r2SCAN on HSE06 geometries gives substitutional Os on the Si site (Os(Si)) in α-quartz SiO2 in P3221, trigonal (spin-3/2 center with charge -1 and roughly C2 symmetry) a net spin on all the O atoms of 0.77 electrons, a net spin on all the Os atoms of 2.20 electrons and a net spin on all the Si atoms of 0.03 electrons.
RPBE at r2SCAN's lattice predicts that La on Hf's site next to N on O's site in HfO2 in Pca21 (charge +1, at a 3-fold site of O, C1 symmetry) has a bond length N-O (at the defect) of 1.402 Å.